First-principles data

With DFT (PBE), we obtain for rhombohedral C5NbTa2Ti2 (space group R3m) a DOS near EF (about ±0.2 eV) of 0.312 states/eV per atom.
With DFT (r2SCAN), we obtain for orthorhombic Ge2Si2TiV (space group F222) a DOS near EF (about ±0.2 eV) of 0.338 states/eV per atom.
Calculations on rhombohedral BiGeS4Sb (space group R3m) with optB88-vdW yield a DOS near EF (about ±0.2 eV) of 0.493 states/eV per atom.
Calculations on monoclinic As4Co4SrZr (space group C2/m) (spins ferromagnetic) with WC yield a DOS near EF (about ±0.2 eV) of 0.534 states/eV per atom, a spin polarisation of the electronic states near the Fermi level of -3.24 % and a largest local spin magnetic moment μ_spin of 0.672 Bohr magnetons.
With DFT (PBEsol), we obtain for HMnO2 (space group Cmcm) a DOS near EF (about ±0.2 eV) of 0.370 states/eV per atom, a spin polarisation of the electronic states near the Fermi level of 97.74 % and a largest local spin magnetic moment μ_spin of 3.724 Bohr magnetons.
Calculations on monoclinic NbPtS4 (space group P2/m) (at 1 GPa) with DFT (PBEsol) yield a DOS near EF (about ±0.2 eV) of 0.618 states/eV per atom.
With DFT (PBEsol), we obtain for orthorhombic Si4Ta2TiZr (space group Pmm2) a DOS near EF (about ±0.2 eV) of 0.538 states/eV per atom.
Calculations on orthorhombic NTiZr (space group Pmn21) with DFT (r2SCAN) yield a DOS near EF (about ±0.2 eV) of 0.457 states/eV per atom.
With optB88-vdW, we obtain for orthorhombic BiCuH4 (space group Cmmm) (at 4 GPa) a DOS near EF (about ±0.2 eV) of 0.232 states/eV per atom.
With BLYP, we obtain for cubic FeIrPd2 (space group Fm-3m) a DOS near EF (about ±0.2 eV) of 1.623 states/eV per atom, a mean Fermi velocity ⟨vF⟩ of 2.223 10⁵ m/s, a spin polarisation of the electronic states near the Fermi level of -6.76 % and a largest local spin magnetic moment μ_spin of 3.157 Bohr magnetons.
With WC, we obtain for orthorhombic FeNi3 (space group Pmmm) a DOS near EF (about ±0.2 eV) of 1.017 states/eV per atom, a mean Fermi velocity ⟨vF⟩ of 2.740 10⁵ m/s, a spin polarisation of the electronic states near the Fermi level of -68.51 % and a largest local spin magnetic moment μ_spin of 2.748 Bohr magnetons. Experimentally, FeNi3 (phase not stated) has an ordered moment of 2.97 μB (for Fe, ordered alloy, order about 0.9 assumed, neutron diffraction).
With DFT (PBEsol), we obtain for tetragonal Ba2NbO6Ru (space group P4/mmm) (-1.5% biaxial strain in the (110) plane) a DOS near EF (about ±0.2 eV) of 0.326 states/eV per atom, a spin polarisation of the electronic states near the Fermi level of -16.64 %, a largest local spin magnetic moment μ_spin of 0.564 Bohr magnetons, a total energy per atom referenced to zero strain of 6.979 meV per atom and a ⟨σ∥⟩ (tension positive) of -5.548 GPa.